Relaxed structures from a DFT study of interstitial Cr in GaAl7N8 (Cm)

They can include metastable forms and reference structures, such as a clean host or a free molecule. Learned potentials proposed many of the starting structures, and made any amorphous part.

A periodic cell (Al28CrGa4N32, charge -1, net moment 3 μB), relaxed in HSE06 with forces of up to 0.18 eV/Å left:
65
Lattice="-5.0094 -6.2314 -5.3961 5.0094 -6.2314 5.3961 -5.0098 -6.2314 5.3975" pbc="T T T"
Al -4.949 -7.789 -2.677
Al -2.334 -3.157 -1.905
Al -2.462 -9.351 -1.814
N -4.357 -9.347 -1.843
N -4.394 -6.221 -1.808
Al -2.492 -6.233 -1.824
N -6.966 -12.436 0.001
Al -5.078 -12.396 0.035
N -1.855 -12.419 -0.02
N -6.977 -9.344 0.001
Ga -5.026 -9.331 -0.024
N -1.889 -9.339 -0.015
Al -5.018 -6.285 -0.007
N -1.985 -6.219 -0.019
Ga -0.049 -6.217 0.006
N -1.872 -3.105 0.001
Al -7.529 -10.893 0.906
N -4.388 -10.862 0.889
Al -2.496 -10.903 0.881
N 0.619 -10.883 0.872
N -4.389 -7.783 0.882
Al -2.517 -7.791 0.863
N 0.582 -7.788 0.89
Al -2.535 -4.647 0.889
N 0.616 -1.584 0.93
N 0.542 -4.666 0.954
N -4.148 -13.594 1.145
N -6.879 -14.022 2.681
Al -4.956 -13.967 2.718
N -6.828 -10.968 2.658
Al -4.95 -10.926 2.673
N -1.888 -10.9 2.691
Al 0.034 -10.9 2.65
Al -4.961 -7.778 2.664
N -1.96 -7.796 2.66
Al -0.072 -7.8 2.67
N -1.911 -4.66 2.702
Al -0.01 -4.668 2.719
N -1.811 -14.024 2.788
N 0.818 -9.373 3.227
N -4.408 -15.572 3.585
Al -2.509 -15.576 3.6
Al -2.483 -12.455 3.61
N -4.368 -12.424 3.63
Al -2.535 -9.354 3.578
N -4.437 -9.346 3.573
N -4.356 -6.25 3.559
Al -2.482 -6.231 3.582
N 0.642 -6.187 3.577
Al 2.547 -6.223 3.589
Cr 1.031 -8.092 4.73
Al -4.998 -15.568 5.393
N -1.914 -12.48 5.408
N -2.213 -9.461 5.425
Al -4.965 -9.358 5.401
Ga -4.952 -6.232 5.374
Ga -0.302 -9.593 5.539
Al -2.531 -14.025 6.309
Al -2.606 -10.997 6.349
Al -2.491 -7.798 6.282
N 0.591 -11.095 6.386
Al 2.686 -7.701 6.404
N -1.825 -13.99 8.056
N -1.878 -10.905 8.093
Al 0.014 -10.934 8.13

A periodic cell (Al28CrGa4N32, charge -2, net moment 4 μB), relaxed in HSE06 with forces of up to 0.11 eV/Å left:
65
Lattice="-5.0094 -6.2314 -5.3961 5.0094 -6.2314 5.3961 -5.0098 -6.2314 5.3975" pbc="T T T"
Al -4.928 -7.769 -2.653
Al -2.25 -3.143 -1.982
N -4.368 -9.356 -1.84
Al -2.477 -9.35 -1.805
N -4.417 -6.182 -1.799
Al -2.527 -6.188 -1.781
Ga -0.049 -6.241 -0.051
Al -4.984 -12.441 0.027
N -1.829 -12.396 -0.049
N -6.955 -9.353 0.016
Ga -5.013 -9.318 -0.018
N -1.877 -9.334 -0.003
N -1.971 -6.202 0
N -1.851 -3.072 -0.036
Al -7.503 -10.924 0.893
N -4.373 -10.864 0.863
Al -2.486 -10.903 0.871
N 0.641 -10.892 0.879
Al -2.501 -7.775 0.866
N 0.602 -7.779 0.874
N -4.379 -7.746 0.856
Al -2.505 -4.63 0.892
N 0.567 -1.541 0.939
N 0.485 -4.703 0.953
N -4.022 -13.565 1.122
Al -5.042 -14.115 2.58
N -6.814 -10.983 2.64
Al -4.942 -10.962 2.644
Al -4.952 -7.738 2.634
N -1.892 -10.906 2.675
Al 0.032 -10.878 2.67
N -1.909 -7.803 2.67
Al -0.003 -7.811 2.652
N -1.902 -4.652 2.715
Al -0.022 -4.671 2.721
N -7.006 -13.965 2.774
N -1.784 -14.027 2.807
N 0.888 -9.36 3.156
N -4.472 -9.34 3.495
N -4.343 -6.215 3.525
N -4.373 -15.577 3.649
Al -2.502 -15.57 3.614
N -4.392 -12.481 3.571
Al -2.511 -12.469 3.588
Al -2.543 -9.362 3.555
Al 2.514 -6.259 3.601
Al -2.467 -6.233 3.581
N 0.6 -6.228 3.583
Cr 1.076 -8.49 4.867
Ga -4.937 -6.202 5.337
Al -4.977 -15.572 5.406
N -1.926 -12.463 5.396
Al -0.009 -12.439 5.381
Al -4.856 -9.353 5.375
N -2.478 -9.449 5.381
N -1.896 -6.256 5.399
Ga -0.57 -9.424 6.026
Al -2.52 -14.017 6.284
Al -2.665 -11.006 6.346
Al -2.526 -7.807 6.341
N 0.648 -11.054 6.352
Al 2.781 -7.658 6.406
N -1.809 -13.96 8.024
N -1.955 -10.945 8.115
Al -0.019 -10.843 8.074

A periodic cell (Al28CrGa4N32, charge -1, net moment 1 μB), relaxed in HSE06 with forces of up to 0.16 eV/Å left:
65
Lattice="-5.0094 -6.2314 -5.3961 5.0094 -6.2314 5.3961 -5.0098 -6.2314 5.3975" pbc="T T T"
Al -4.939 -7.802 -2.658
Al -2.359 -3.193 -1.93
N -4.358 -9.363 -1.83
Al -2.47 -9.353 -1.799
N -4.391 -6.232 -1.805
Al -2.496 -6.24 -1.806
N -6.977 -9.362 0.019
N -1.898 -9.356 0
Al 0.007 -9.356 0.02
Ga -5.023 -9.342 -0.009
N -1.986 -6.217 0.004
Ga -0.041 -6.214 0.047
N -1.933 -3.09 0.003
Al -0.009 -3.119 -0.003
Al -5.054 -12.492 0.055
Al -7.527 -10.925 0.904
N -4.398 -10.9 0.889
Al -2.516 -10.931 0.875
N 0.606 -10.924 0.861
N -4.387 -7.755 0.88
Al -2.508 -7.797 0.883
N 0.581 -7.803 0.91
Al -2.556 -4.637 0.888
N 0.561 -4.631 0.949
N 0.588 -1.59 0.925
N -4.153 -13.675 1.223
Al 0.023 -10.933 2.642
N -6.899 -14.028 2.699
N -6.825 -10.995 2.657
Al -4.953 -10.95 2.676
N -1.904 -10.923 2.685
Al -4.978 -7.779 2.655
N -1.938 -7.815 2.681
Al -0.039 -7.837 2.714
N -1.927 -4.661 2.698
Al -0.018 -4.676 2.72
Al -4.975 -13.976 2.774
N -1.792 -14.036 2.841
N 0.811 -9.43 3.233
N -4.367 -6.234 3.52
Al 2.538 -6.183 3.518
N -4.413 -15.578 3.621
Al -2.515 -15.589 3.624
Al -2.492 -12.464 3.628
N -4.455 -9.35 3.573
Al -2.554 -9.367 3.567
Al -2.479 -6.242 3.582
N 0.617 -6.194 3.553
N -4.376 -12.428 3.664
Cr 1.314 -7.931 4.66
Ga -4.995 -6.25 5.34
N 3.085 -6.247 5.349
N -1.913 -12.467 5.417
Al -0.006 -12.457 5.389
N -2.129 -9.409 5.393
Ga -0.201 -9.35 5.369
N -1.942 -6.241 5.397
Al -2.533 -14.026 6.301
Al -2.565 -10.943 6.317
N 0.564 -10.936 6.303
Al -2.521 -7.801 6.296
Al 2.666 -7.729 6.493
N -1.839 -13.997 8.044
N -1.871 -10.877 8.073
Al 0.021 -10.889 8.083

A periodic cell (Al28CrGa4N32, charge -2, net moment 4 μB), relaxed in DD-RSH-CAM with forces of up to 0.15 eV/Å left:
65
Lattice="-5.0094 -6.2314 -5.3961 5.0094 -6.2314 5.3961 -5.0098 -6.2314 5.3975" pbc="T T T"
Al -4.93 -7.768 -2.65
Al -2.237 -3.149 -1.991
N -4.369 -9.356 -1.841
Al -2.478 -9.346 -1.809
N -4.415 -6.18 -1.798
Al -2.526 -6.19 -1.783
Ga -0.051 -6.246 -0.054
Al -4.984 -12.442 0.032
N -1.834 -12.398 -0.05
N -6.954 -9.352 0.019
Ga -5.009 -9.32 -0.015
N -1.878 -9.334 -0.007
N -1.973 -6.206 -0.002
N -1.852 -3.071 -0.039
Al -7.506 -10.922 0.894
N -4.37 -10.867 0.866
Al -2.485 -10.902 0.873
N 0.639 -10.889 0.881
Al -2.504 -7.776 0.867
N 0.601 -7.781 0.872
N -4.381 -7.745 0.86
Al -2.503 -4.636 0.893
N 0.561 -1.54 0.944
N 0.474 -4.709 0.958
N -4.013 -13.569 1.116
Al -5.037 -14.119 2.569
N -6.807 -10.987 2.637
Al -4.938 -10.963 2.645
Al -0.003 -7.817 2.648
Al -4.95 -7.737 2.637
N -1.889 -10.903 2.677
Al 0.04 -10.868 2.676
N -1.911 -7.802 2.669
N -1.902 -4.652 2.718
Al -0.023 -4.676 2.727
N -7.006 -13.963 2.772
N -1.783 -14.025 2.81
N 0.919 -9.355 3.134
N -4.471 -9.34 3.497
N -4.344 -6.212 3.526
N -4.369 -15.576 3.649
Al -2.5 -15.57 3.618
N -4.389 -12.481 3.567
Al -2.508 -12.467 3.592
Al -2.539 -9.361 3.568
Al -2.47 -6.233 3.581
N 0.607 -6.234 3.588
Al 2.522 -6.246 3.597
Cr 1.072 -8.486 4.856
Ga -4.939 -6.2 5.339
Al -4.975 -15.571 5.403
N -1.928 -12.462 5.402
Al -0.007 -12.437 5.383
N -2.508 -9.453 5.397
Al -4.852 -9.355 5.381
N -1.899 -6.252 5.399
Ga -0.592 -9.438 5.994
Al -2.521 -14.019 6.289
Al -2.683 -11.011 6.348
Al -2.535 -7.803 6.342
N 0.65 -11.052 6.352
Al 2.782 -7.656 6.413
N -1.808 -13.958 8.031
N -1.954 -10.939 8.11
Al -0.014 -10.839 8.069

A periodic cell (Al28CrGa4N32, charge -1, net moment 1 μB), relaxed in DD-RSH-CAM with forces of up to 0.21 eV/Å left:
65
Lattice="-5.0094 -6.2314 -5.3961 5.0094 -6.2314 5.3961 -5.0098 -6.2314 5.3975" pbc="T T T"
Al -4.941 -7.804 -2.657
Al -2.351 -3.213 -1.935
N -4.356 -9.363 -1.831
Al -2.468 -9.351 -1.801
N -4.391 -6.235 -1.807
Al -2.496 -6.245 -1.808
N -6.976 -9.359 0.022
N -1.899 -9.352 0
Al 0.008 -9.356 0.018
Ga -5.02 -9.339 -0.008
N -1.993 -6.217 0.002
Ga -0.045 -6.216 0.049
N -1.926 -3.089 0.001
Al -0.001 -3.122 0
Al -5.051 -12.498 0.06
Al -7.527 -10.925 0.899
N -4.398 -10.897 0.89
Al -2.515 -10.928 0.878
N 0.608 -10.924 0.855
N -4.393 -7.751 0.887
Al -2.513 -7.793 0.887
N 0.578 -7.805 0.909
Al -2.558 -4.634 0.887
N 0.585 -1.588 0.927
N 0.552 -4.636 0.955
N -4.126 -13.644 1.231
Al 0.031 -10.935 2.633
N -6.89 -14.029 2.695
N -6.82 -11.006 2.651
Al -4.952 -10.953 2.675
N -1.9 -10.921 2.688
Al -4.987 -7.776 2.659
N -1.938 -7.817 2.683
Al -0.038 -7.847 2.717
N -1.926 -4.66 2.699
Al -0.018 -4.677 2.722
Al -4.96 -13.968 2.768
N -1.789 -14.036 2.841
N 0.834 -9.439 3.206
N -4.368 -6.232 3.514
Al 2.54 -6.171 3.531
N -4.412 -15.574 3.618
Al -2.514 -15.587 3.627
Al -2.492 -12.464 3.63
N -4.464 -9.35 3.569
Al -2.565 -9.368 3.567
Al -2.481 -6.241 3.579
N 0.622 -6.196 3.557
N -4.376 -12.424 3.67
Cr 1.326 -7.953 4.654
Ga -4.988 -6.247 5.337
N -1.915 -12.471 5.423
Al -0.006 -12.454 5.39
N -2.166 -9.422 5.395
Ga -0.235 -9.346 5.361
N -1.944 -6.242 5.395
N 3.099 -6.236 5.353
Al -2.538 -14.029 6.311
Al -2.577 -10.949 6.32
N 0.558 -10.926 6.298
Al -2.525 -7.806 6.293
Al 2.673 -7.718 6.493
N -1.853 -13.998 8.065
N -1.872 -10.877 8.073
Al 0.02 -10.885 8.079

A periodic cell (Al28CrGa4N32, charge -1, net moment 5 μB), relaxed in HSE06 with forces of up to 0.13 eV/Å left:
65
Lattice="-5.0094 -6.2314 -5.3961 5.0094 -6.2314 5.3961 -5.0098 -6.2314 5.3975" pbc="T T T"
Al -4.933 -7.783 -2.661
Al -2.318 -3.154 -1.963
N -4.356 -9.359 -1.844
Al -2.464 -9.351 -1.813
Al -7.512 -9.345 -1.794
N -4.401 -6.205 -1.805
Al -2.508 -6.217 -1.807
N -1.833 -12.392 -0.052
Al -4.994 -12.378 0.042
N -6.959 -9.354 0.002
Ga -5.015 -9.31 -0.026
N -1.875 -9.329 -0.013
Al -5.016 -6.242 -0.016
N -1.98 -6.207 -0.011
Ga -0.057 -6.232 -0.033
N -1.899 -3.061 -0.03
Al -7.503 -10.919 0.888
Al -2.486 -10.893 0.872
N 0.642 -10.886 0.877
N -4.373 -10.834 0.88
N -4.382 -7.758 0.873
Al -2.505 -7.78 0.869
N 0.606 -7.785 0.862
N 0.492 -4.682 0.947
Al -2.525 -4.635 0.888
N 0.575 -1.562 0.93
N -4.048 -13.523 1.145
Al -4.991 -14.038 2.636
N -6.829 -10.975 2.644
Al -4.966 -7.764 2.647
Al -0.008 -7.807 2.622
N -6.94 -13.997 2.712
Al -4.95 -10.942 2.659
N -1.89 -10.91 2.676
Al 0.029 -10.897 2.662
N -1.905 -7.809 2.673
N -1.906 -4.66 2.706
Al -0.021 -4.67 2.719
N -1.789 -14.027 2.805
N 0.811 -9.362 3.228
N -4.463 -9.343 3.533
N -4.338 -6.248 3.546
N -4.389 -15.581 3.609
N -4.388 -12.456 3.597
Al -2.504 -12.464 3.593
Al -2.547 -9.369 3.552
Al -2.46 -6.241 3.578
N 0.612 -6.231 3.588
Al 2.533 -6.24 3.585
Cr 1.049 -8.344 4.868
Al -4.981 -15.573 5.39
N -1.921 -12.469 5.394
N -2.356 -9.458 5.386
Al -4.936 -9.349 5.379
N -1.894 -6.251 5.393
Ga -4.94 -6.209 5.353
Ga -0.502 -9.506 5.968
Al -2.514 -14.022 6.279
Al -2.663 -11.011 6.329
Al -2.53 -7.803 6.305
N 0.621 -11.082 6.375
Al 2.761 -7.642 6.418
N -1.832 -13.979 8.036
N -1.915 -10.924 8.085
Al 0.013 -10.916 8.118

A periodic cell (Al28CrGa4N32, charge -1, net moment 3 μB), relaxed in DD-RSH-CAM with forces of up to 0.13 eV/Å left:
65
Lattice="-5.0094 -6.2314 -5.3961 5.0094 -6.2314 5.3961 -5.0098 -6.2314 5.3975" pbc="T T T"
Al -4.944 -7.777 -2.653
Al -2.269 -3.155 -1.994
N -4.363 -9.357 -1.84
Al -2.471 -9.346 -1.809
N -4.397 -6.197 -1.8
Al -2.504 -6.218 -1.808
Al -4.998 -12.397 0.047
N -1.857 -12.399 -0.033
N -6.957 -9.352 0.008
Ga -5.009 -9.317 -0.016
N -1.875 -9.327 -0.011
N -1.983 -6.21 -0.013
Ga -0.057 -6.228 -0.044
N -1.898 -3.066 -0.034
N 0.605 -7.775 0.844
Al -7.51 -10.917 0.89
N -4.364 -10.853 0.882
Al -2.478 -10.883 0.883
N 0.636 -10.891 0.872
N -4.38 -7.755 0.876
Al -2.505 -7.78 0.873
Al -2.526 -4.642 0.891
N 0.557 -1.557 0.941
N 0.481 -4.689 0.955
N -4.085 -13.597 1.116
Al -4.989 -14.043 2.643
N -6.809 -10.988 2.636
Al -0.005 -7.809 2.603
N -6.935 -13.999 2.713
Al -4.937 -10.941 2.659
N -1.881 -10.896 2.688
Al 0.047 -10.875 2.671
Al -4.953 -7.751 2.652
N -1.907 -7.803 2.677
N -1.904 -4.657 2.71
Al -0.023 -4.674 2.726
N -1.799 -14.02 2.807
N 0.899 -9.34 3.131
N -4.459 -9.339 3.541
N -4.389 -15.579 3.612
Al -2.504 -15.574 3.608
N -4.374 -12.452 3.586
Al -2.491 -12.453 3.606
Al -2.536 -9.359 3.579
N -4.343 -6.237 3.552
Al -2.468 -6.236 3.584
N 0.611 -6.25 3.596
Al 2.536 -6.234 3.594
Cr 1.061 -8.385 4.821
Al -4.977 -15.574 5.391
N -1.923 -12.459 5.408
Al -0.004 -12.465 5.387
N -2.398 -9.448 5.428
Al -4.935 -9.349 5.391
N -1.9 -6.253 5.399
Ga -4.956 -6.21 5.357
Ga -0.521 -9.542 5.842
Al -2.515 -14.02 6.287
Al -2.553 -7.795 6.322
N 0.617 -11.073 6.388
Al -2.677 -11.006 6.355
Al 2.738 -7.654 6.423
N -1.812 -13.962 8.038
N -1.925 -10.921 8.101
Al 0.003 -10.901 8.113

A periodic cell (Al28CrGa4N32, charge -1, net moment 5 μB), relaxed in DD-RSH-CAM with forces of up to 0.12 eV/Å left:
65
Lattice="-5.0094 -6.2314 -5.3961 5.0094 -6.2314 5.3961 -5.0098 -6.2314 5.3975" pbc="T T T"
Al -4.934 -7.783 -2.659
Al -2.308 -3.159 -1.967
N -4.356 -9.36 -1.845
Al -7.508 -9.345 -1.792
Al -2.465 -9.346 -1.815
N -4.401 -6.204 -1.807
Al -2.51 -6.217 -1.809
N -1.838 -12.394 -0.057
Al -4.991 -12.373 0.05
N -6.959 -9.354 0.004
Ga -5.012 -9.306 -0.024
N -1.877 -9.332 -0.015
N -1.98 -6.211 -0.015
Ga -0.055 -6.235 -0.035
N -1.896 -3.061 -0.027
Al -7.505 -10.918 0.886
Al -2.485 -10.895 0.871
N 0.641 -10.885 0.877
N -4.371 -10.83 0.883
N -4.384 -7.751 0.875
Al -2.507 -7.781 0.869
N 0.606 -7.789 0.857
Al -2.521 -4.643 0.89
N 0.572 -1.56 0.935
N 0.488 -4.688 0.952
N -4.036 -13.514 1.143
Al -4.984 -14.034 2.631
N -6.827 -10.977 2.64
Al -4.969 -7.762 2.648
Al -0.008 -7.812 2.612
N -6.94 -13.993 2.713
Al -4.951 -10.941 2.658
N -1.888 -10.907 2.674
Al 0.033 -10.892 2.663
N -1.904 -7.812 2.672
N -1.903 -4.664 2.709
Al -0.02 -4.675 2.723
N -1.787 -14.026 2.804
N 0.826 -9.361 3.219
N -4.467 -9.343 3.531
N -4.338 -6.25 3.548
N -4.383 -15.579 3.609
N -4.384 -12.45 3.596
Al -2.499 -12.462 3.594
Al -2.554 -9.373 3.553
Al -2.462 -6.244 3.579
N 0.615 -6.241 3.592
Al 2.538 -6.231 3.578
Cr 1.042 -8.356 4.873
Al -4.981 -15.575 5.387
N -1.924 -12.472 5.395
Al -0.005 -12.466 5.382
N -2.381 -9.462 5.382
Al -4.927 -9.35 5.384
Ga -4.942 -6.211 5.355
N -1.893 -6.247 5.393
Ga -0.524 -9.51 5.984
Al -2.517 -14.024 6.28
Al -2.671 -11.013 6.324
Al -2.535 -7.802 6.304
N 0.628 -11.081 6.376
Al 2.76 -7.638 6.423
N -1.835 -13.979 8.039
N -1.915 -10.919 8.079
Al 0.02 -10.915 8.118
